Computed values

At the PET-MAD-S 1.6 (machine-learned potential) level, chalcopyrite zinc silicon arsenide (ε_biax = -3% in the (100) plane, all other strains zero) shows a ΔE vs. the undeformed cell of 20.83 meV/atom and a direction-averaged in-plane stress σip (positive for tension) of -5.510 GPa.
According to r2SCAN+D3(BJ), zinc blende indium(III) arsenide (space group F-43m, No. 216) (-0.8% equibiaxial strain in (001)) has a ΔE vs. the undeformed cell of 0.908 meV/atom and a direction-averaged in-plane stress σip (positive for tension) of -0.651 GPa.